Simulation summary

| crystal | symmetry | method | absorption of a small sphere in water (400 to 700 nm) [μm²/μm³] | absorption of a small sphere in water (700 to 1350 nm) [μm²/μm³] |
|---|---|---|---|---|
| La2Pd3AgSb4 | No. 115 | DFT (r2SCAN) | 17 | 7.3 |
| Li2CuAs | No. 194 | DFT (r2SCAN) | 5.9 | 0.93 |
| Zn3Ga4Al | No. 166 | DFT (r2SCAN) | 3.6 | 1.2 |
| SrCo2AsP | I4mm | DFT (r2SCAN) | 23 | 9.8 |
| Si2Te | No. 63 | r2SCAN+rVV10 | 3.2 | 1.2 |
| La2Pt3ZnP4 | No. 115 | DFT (r2SCAN) | 14 | 6.6 |
| ordered Hf0.5Ti0.5Sb0.5As0.5 | No. 186 | DFT (r2SCAN) | 13 | 5.8 |
| Ca2Co2SiC | No. 71 | DFT (r2SCAN) | 19 | 7.4 |
| Nb4SiC3 | No. 194 | DFT (r2SCAN) | 13 | 4.2 |
| CaIr2GaP | P4/nmm | DFT (r2SCAN) | 17 | 6.2 |
| CaMg2Ge2 | No. 129 | DFT (r2SCAN) | 9.6 | 10 |
| Rh3SnB | No. 166 | DFT (r2SCAN) | 12 | 3.5 |
| La2Cu5Al5 | Pmmm | DFT (r2SCAN) | 14 | 5.1 |
| Y3Pd4Ge4 | No. 71 | DFT (r2SCAN) | 22 | 8.0 |
| AuSb | Fm-3m | DFT (r2SCAN) | 7.7 | 1.6 |
| NiGaGe | No. 216 | DFT (r2SCAN) | 11 | 7.4 |
| filled skutterudite LaFe4P12 | - | DFT (r2SCAN) | 4.4 | 0.75 |
| RuO2F2 | No. 92 | DFT (r2SCAN) | 27 | 13 |
| La4BBrCl4 | No. 12 | r2SCAN+rVV10 | 14 | 11 |
| YPt3 | No. 194 | DFT (r2SCAN) | 9.6 | 6.0 |
| Y3BC3 | No. 63 | DFT (r2SCAN) | 13 | 5.5 |
| NdPt2B | No. 180 | DFT (r2SCAN) | 15 | 4.6 |
| ScRuP | P-62m | DFT (r2SCAN) | 11 | 5.7 |
| La2Ir3Si5 | Ibam | DFT (r2SCAN) | 13 | 7.0 |